First-principles data

optB88-vdW run on Heusler MgNi2In [Fm-3m], +1.5% biaxial strain in the (001) plane finished: N(EF) = 0.598 states/eV per atom, mean carrier speed at the Fermi energy = 5.824 10⁵ m/s, total energy per atom referenced to zero strain = 2.037 meV per atom, average in-plane stress (tensile positive) = 1.377 GPa
r²SCAN run on H2SnMoO6 [R-3] (remark: doubtful) finished: average electron effective mass = 1.12 mₑ